Q: What does DFT-HSE06 give for interstitial Si near the interface of HfO2/SiO2 on Si(001) (2.6 Å into the amorphous SiO2 from interface 1, the upper (001) face of Si against SiO2, bonded to 2 O at charge +2, bonded to 1 O + 2 Si at charge -2) (remark: one site in one model)?
A: The net spin moment, q = +1 is 1 μ_B, the d$_{min}$ of the Si atom (bond to O, q = +1) is 1.715 angstrom, the IAO charge of the Si atom, charge state +1 is 0.64 e and the maximum Hirshfeld spin moment on a single atom (Si), charge state +1 is 0.51 μ_B.

Task: estimate the DFT-HSE06 result for V_N + S near the Al$_2$O$_3$/GaN(0001) interface (Al$_2$O$_3$/GaN interface 1, gallium-polar (0001) orientation of the GaN, 1.5 Å into the GaN) (remark: one site in one model; its depth differs with its charge).
Answer: net spin moment, q = -1 0.00 μ_B, d$_{min}$ of the S atom (bond to Ga, q = -1) 2.148 angstrom and IAO charge of the S atom, charge state -1 -0.17 e

Q: What does DFT-HSE06 give for a Si dangling bond (backed by two O and one Ge) near the interface of SiO2 on Ge(001) (1.1 Å into the amorphous SiO2 from interface 2) (remark: one site in one model)?
A: The net spin moment, q = +1 is 0.00 μ_B, the d$_{min}$ of the Si atom (bond to O, q = +1) is 1.586 angstrom and the IAO charge of the Si atom, charge state +1 is 1.46 e.

Task: estimate the DFT-HSE06 result for an N dangling bond (backed by two Si) with added H near the interface of Si3N4 on the polar faces of GaN (2.5 Å into the amorphous Si3N4 from interface 2, the N face, (000-1), of GaN against Si3N4) (remark: one site in one model).
Answer: net spin moment, q = 0 0.00 μ_B

Task: estimate the DFT-HSE06 result for a near-interface Ga dangling bond (3 × N back bonds) with SH added, SiO$_2$ on polar GaN faces (SiO$_2$/GaN interface 1, gallium-polar (0001) orientation of the GaN, 0.7 Å into the GaN) (remark: one site in one model; its depth differs with its charge).
Answer: net spin moment, q = +1 1 μ_B and maximum Hirshfeld spin moment on a single atom (S), charge state +1 0.63 μ_B

Task: estimate the DFT-HSE06 result for a Si dangling bond (backed by two N and one O) with the Si replaced by P, near the Si$_2$N$_2$O/Si(001) interface (3.4 angstroms inside the Si$_2$N$_2$O (amorphous) from interface 2) (remark: one site in one model).
Answer: net spin moment, q = -1 1 μ_B, d$_{min}$ of the P atom (bond to N, q = -1) 1.711 angstrom, IAO charge of the P atom, charge state -1 0.68 e and maximum Hirshfeld spin moment on a single atom (P), charge state -1 0.59 μ_B

Q: What does DFT-HSE06 give for a Si dangling bond (backed by two N and one O) with added S near the interface of SiO2 on Si3N4 (0.7 Å into the amorphous Si3N4 from interface 2) (remark: one site in one model; the passivant also bonds to other atoms)?
A: The net spin moment, q = +1 is 0.00 μ_B, the d$_{min}$ of the S atom (bond to O, q = +1) is 1.844 angstrom and the IAO charge of the S atom, charge state +1 is 0.11 e.

Q: What does DFT-HSE06 give for a Si dangling bond (backed by two Si and one Ge, a centre of the Pb family) with As in place of the Si near the interface of SiO2 on Si0.75Ge0.25(001) strained to Si (0.9 Å into the Si0.75Ge0.25 from interface 1) (remark: one site in one model)?
A: The net spin moment, q = 0 is 0.00 μ_B, the d$_{min}$ of the As atom (bond to Si, q = 0) is 2.339 angstrom and the IAO charge of the As atom, charge state 0 is -0.17 e.

Task: estimate the HSE06-D3(BJ) on r2SCAN+rVV10 geometries result for one Br atom on free-standing pristine monolayer 1H-MoS2 (at the transition state for passing through) (remark: bonds of the sheet break open; new bonds form within the sheet; the top may be in a higher spin state).
Answer: M$_{tot}$ (spin) 1 μ_B, magnitude of the largest atomic moment opposing the main one, in its PAW sphere 0.61 μ_B, largest absolute atomic moment inside the PAW augmentation sphere 0.62 μ_B and calculated Γ-point band gap (81-atom sheet supercell) 0.80 eV

Task: estimate the DFT-HSE06 result for P on Si's site with added H near the interface of nitrided SiO2 on the polar faces of 4H-SiC (d = 3.3 Å into 4H-SiC, interface 1, 4H-SiC (0001) (Si face)/nitrided SiO$_2$) (remark: one site in one model).
Answer: net spin moment, q = +1 1 μ_B and maximum Hirshfeld spin moment on a single atom (P), charge state +1 0.35 μ_B

Q: What does DFT-HSE06 give for interstitial H near the interface of ZrO$_2$/SiO$_2$ on Si(001) (4.9 Angstrom into the amorphous ZrO$_2$ layer from interface 2, the first SiO$_2$–ZrO$_2$ interface, bonded to 1 O at charge +1, to 3 Zr at charge -1) (remark: one site in one model)?
A: The net spin moment, q = -1 is 0.00 μ_B, the d$_{min}$ of the H atom (bond to Zr, q = -1) is 2.041 angstrom and the IAO charge of the H atom, charge state -1 is -0.32 e.

Q: What does DFT-HSE06 give for an N dangling bond (backed by two Si) with added F near the interface of Si3N4 on Si(001) (1.4 Å into the amorphous Si3N4 from interface 2) (remark: one site in one model)?
A: The net spin moment, q = 0 is 0.00 μ_B, the d$_{min}$ of the F atom (bond to N, q = 0) is 1.419 angstrom and the IAO charge of the F atom, charge state 0 is -0.21 e.

Task: estimate the DFT-HSE06 result for a regular O atom (as a self-trapping site) near the interface of amorphous Al2O3 on amorphous InGa3Zn2O8 (interface 2, depth 3.8 Å into a-Al$_2$O$_3$, 2 aluminum neighbors) (remark: one site in one model).
Answer: net spin moment, q = 0 0.00 μ_B

Q: What does DFT-HSE06 give for H interstitial near the Ge(001) interface with HfO$_2$ (0.4 Å into the Ge from interface 2, the lower (001) face of Ge against HfO2, bonded to 1 O at charge +1, bonded to 1 O at charge -1) (remark: one site in one model; its depth differs with its charge)?
A: The net spin moment, q = +1 is 0.00 μ_B, the d$_{min}$ of the H atom (bond to O, q = +1) is 0.987 angstrom and the IAO charge of the H atom, charge state +1 is 0.39 e.

Q: What does DFT-HSE06 give for Mo replacing Al near the interface of an amorphous Al$_2$O$_3$ layer on amorphous InGaZnO$_4$ (interface 2, depth 0.6 Å into a-Al$_2$O$_3$, 4 oxygen neighbors) (remark: one site in one model)?
A: The net spin moment, q = +2 is 1 μ_B, the d$_{min}$ of the Mo atom (bond to O, q = +2) is 1.751 angstrom, the IAO charge of the Mo atom, charge state +2 is 1.80 e and the maximum Hirshfeld spin moment on a single atom (Mo), charge state +2 is 0.76 μ_B.

Q: What does DFT-HSE06 give for Hf on W's site beside O on Se's site in free-standing monolayer 2H-WSe2 (remark: the spin is unsure; may be a broken-symmetry spin state; such sites, shapes and spins missed their lab check)?
A: The total spin moment, charge state +1 is 1 μ_B and the total spin moment, charge state 0 is 0.0 μ_B.

Q: What does DFT-HSE06 give for a Si vacancy near the interface of Al2O3 on 4H-SiC(0001) (5.9 Å into the 4H-SiC from interface 1, the Si face, (0001), of 4H-SiC against Al2O3, at a site bonded to 4 C) (remark: one site in one model; the defect moves or rebonds away from this site)?
A: The net spin moment, q = +2 is 0.00 μ_B and the closest C–C distance across the vacancy at charge +2 is 1.51 angstrom.

Task: estimate the DFT-HSE06 result for interstitial oxygen near the interface between amorphous HfO$_2$ and the underlying amorphous InGaZn$_4$O$_7$ (z = 1.0 Å into a-InGaZn$_4$O$_7$ (z = 0 at interface 2), nearest bonded atoms 2 O at q = +2, 2 Hf and 1 Zn at q = -2) (remark: one site in one model; its depth differs with its charge).
Answer: net spin moment, q = -1 1 μ_B, d$_{min}$ of the O atom (bond to Zn, q = -1) 1.966 angstrom, IAO charge of the O atom, charge state -1 -0.66 e and maximum Hirshfeld spin moment on a single atom (O), charge state -1 0.53 μ_B

Q: What does DFT-HSE06 give for an interstitial atom of Co sitting inside the free-standing InSe monolayer (remark: such sites, shapes and spins missed their lab check)?
A: The total spin moment, charge state +2 is 3 μ_B, the minimum Co–Se distance for defect charge +2 is 2.37 angstrom, the Bader charge of the Co atom in charge state +2 is 0.47 e, the total spin moment, charge state +1 is 2 μ_B, the minimum Co–Se distance for defect charge +1 is 2.65 angstrom and the Bader charge of the Co atom in charge state +1 is 0.19 e.

Task: estimate the HSE06+D3(BJ) result for the H interstitial near the amorphous Al$_2$O$_3$/monolayer MoS$_2$ interface (0.4 Å into monolayer MoS$_2$ from interface 2, bonded to 1 O in charge state +1 and to 1 Al in charge state -1) (remark: one site in one model; its depth differs with its charge).
Answer: net spin moment, q = +1 0.00 μ_B, d$_{min}$ of the H atom (bond to O, q = +1) 0.966 angstrom and IAO charge of the H atom, charge state +1 0.43 e

Q: What does HSE06+D3(BJ) give for an O dangling bond (backed by three Hf) with F in place of the O near the interface of amorphous HfO2 on monolayer WS2 (1.9 angstroms inside the HfO$_2$ (amorphous) from interface 1) (remark: one site in one model)?
A: The net spin moment, q = 0 is 0.00 μ_B, the d$_{min}$ of the F atom (bond to Hf, q = 0) is 2.221 angstrom and the IAO charge of the F atom, charge state 0 is -0.56 e.

Task: estimate the DFT-HSE06 result for oxygen vacancy near the a-ZrO$_2$/a-SiO$_2$ interface (interface 2, depth 2.0 Å into a-ZrO$_2$, 3 zirconium neighbors) (remark: one site in one model).
Answer: net spin moment, q = +2 0.00 μ_B and closest Zr–Zr distance across the vacancy at charge +2 3.75 angstrom

Task: estimate the DFT-HSE06 result for nitrogen on the oxygen site with added hydrogen near the interface of a-SiO$_2$ on a-InGaZnO$_4$ (3.0 angstroms inside the InGaZnO$_4$ (amorphous) from interface 1) (remark: one site in one model; the passivant doesn't stay bonded at the defect; its depth differs with its charge).
Answer: net spin moment, q = +3 1 μ_B and maximum Hirshfeld spin moment on a single atom (N), charge state +3 0.63 μ_B

Task: estimate the DFT-HSE06 result for Hf_Si in the vicinity of the HfO$_2$/Si(001) interface (2.7 Å into the Si from interface 2, the lower (001) face of Si against HfO2, at a site bonded to 4 Si) (remark: one site in one model).
Answer: net spin moment, q = 0 0.00 μ_B, d$_{min}$ of the Hf atom (bond to O, q = 0) 2.248 angstrom and IAO charge of the Hf atom, charge state 0 0.93 e

Q: What does DFT-HSE06 give for a regular Si-Si bond with an added O atom near the SiO$_2$/relaxed Si$_{0.25}$Ge$_{0.75}$(001) interface (at a depth of 0.7 Å in the Si$_{0.25}$Ge$_{0.75}$ from interface 2) (remark: one site in one model; its rebonding leaves an atom further out short of a bond)?
A: The net spin moment, q = -1 is 1 μ_B, the d$_{min}$ of the O atom (bond to Si, q = -1) is 1.644 angstrom, the IAO charge of the O atom, charge state -1 is -0.90 e and the maximum Hirshfeld spin moment on a single atom (Si), charge state -1 is 0.52 μ_B.

Q: What does DFT-HSE06 give for interstitial oxygen close to the interface of o-Hf$_{0.5}$Zr$_{0.5}$O$_2$(100) with amorphous SiO$_2$ (4.4 Å inside a-SiO$_2$ from interface 1, Si coordination number 2 (q = 0) and 2 (q = -2)) (remark: one site in one model; the defect moves or rebonds away from this site; its depth differs with its charge)?
A: The net spin moment, q = -2 is 0.00 μ_B, the d$_{min}$ of the O atom (bond to Si, q = -2) is 1.586 angstrom and the IAO charge of the O atom, charge state -2 is -0.95 e.

Q: What does DFT-HSE06 give for defect complex of an oxygen vacancy and an added fluorine atom near the a-La$_2$O$_3$/a-SiO$_2$ heterointerface (0.5 angstroms inside the La$_2$O$_3$ (amorphous) from interface 1) (remark: one site in one model)?
A: The net spin moment, q = -1 is 0.00 μ_B, the d$_{min}$ of the F atom (bond to La, q = -1) is 2.427 angstrom and the IAO charge of the F atom, charge state -1 is -0.47 e.

Task: estimate the DFT-HSE06 result for an N vacancy with added 2 H near the interface of Si3N4 on the polar faces of Al0.25Ga0.75N (1.4 Å into the Al0.25Ga0.75N from interface 1, the metal face, (0001), of Al0.25Ga0.75N against Si3N4) (remark: one site in one model; the passivant doesn't stay bonded at the defect; its depth differs with its charge).
Answer: net spin moment, q = +2 1 μ_B and maximum Hirshfeld spin moment on a single atom (Ga), charge state +2 0.26 μ_B

Q: What does DFT-HSE06 give for V_N defect in the interface region of Al$_2$SiO$_5$ on GaN(0001) (6.2 Å into GaN from interface 2, N-face GaN (000$\bar{1}$) / Al$_2$SiO$_5$, 4-fold Ga coordination) (remark: one site in one model)?
A: The net spin moment, q = 0 is 1 μ_B, the closest Ga–Ga distance across the vacancy at charge 0 is 2.84 angstrom and the maximum Hirshfeld spin moment on a single atom (Ga), charge state 0 is 0.15 μ_B.

Task: estimate the DFT-HSE06 result for O_i near the m-HfO$_2$(001)/a-SiO$_2$ interface (2.1 Å into the monoclinic HfO2 from interface 1, bonded to 1 O at charge +2, bonded to 1 Hf + 2 Si at charge -2) (remark: one site in one model; its depth differs with its charge).
Answer: net spin moment, q = +1 1 μ_B, shortest bond distance from the O atom, to a neighboring O, charge state +1 1.297 angstrom, IAO charge of the O atom, charge state +1 -0.15 e and maximum Hirshfeld spin moment on a single atom (O), charge state +1 0.56 μ_B

Q: What does DFT-HSE06 give for an O vacancy near the interface of Hf$_{0.5}$Zr$_{0.5}$O$_2$ on SiO$_2$ on Si(001) (0.6 Å into the amorphous SiO2 from interface 2, the first interface of SiO2 with Hf0.5Zr0.5O2, at a site bonded to 2 Si) (remark: one site in one model; the carrier is trapped on other atoms nearby)?
A: The net spin moment, q = +1 is 1 μ_B, the closest Si–Si distance across the vacancy at charge +1 is 4.28 angstrom and the maximum Hirshfeld spin moment on a single atom (Zr), charge state +1 is 0.42 μ_B.

Task: estimate the DFT-HSE06 result for V_P + F near the interface of In$_{0.5}$Ga$_{0.5}$As strained to the in-plane lattice of InP(001) (at a depth of 2.3 Å in the InP from interface 1) (remark: one site in one model).
Answer: net spin moment, q = +2 0.00 μ_B, d$_{min}$ of the F atom (bond to In, q = +2) 2.242 angstrom and IAO charge of the F atom, charge state +2 -0.56 e